Al replacing Si near the interface of SiO2 on the polar Al0.25Ga0.75N surfaces, interface 2, Al0.25Ga0.75N (000-1) (N face)/amorphous SiO2, d = 1.3 Å into the SiO2, site bonded to 1 N + 3 O atoms
functional: HISS
remark: one site in one model; the same calculation in HSE06 missed its lab check
(0/-1) charge transition level above the VBM of Al0.25Ga0.75N: 1.01 eV

Ga vacancy with added 2 H near the interface of Si3N4 on the polar faces of Al0.25Ga0.75N, in Al0.25Ga0.75N, 3.2 Å from the metal-polar Al0.25Ga0.75N(0001)/Si3N4 interface (no. 1)
functional: HISS
remark: one site in one model; the same calculation in HSE06 missed its lab check
(+2/+1) charge transition level above the VBM of Al0.25Ga0.75N: 0.80 eV
(+1/0) charge transition level above the VBM of Al0.25Ga0.75N: 0.61 eV
(0/-1) charge transition level above the VBM of Al0.25Ga0.75N: 1.99 eV

interstitial O near the Al2O3/Al0.25Ga0.75N(0001) interface, 5.9 Å into the Al0.25Ga0.75N from interface 1, the Ga face, (0001), of Al0.25Ga0.75N against Al2O3, bonded to 1 Al + 3 Ga at charge +2, bonded to 1 Al + 2 Ga at charge -2
functional: TASK
remark: one site in one model; a metastable level in HSE06; its depth differs with its charge; the same calculation in HSE06 missed its lab check
(-1/-2) charge transition level above the VBM of Al0.25Ga0.75N: 1.96 eV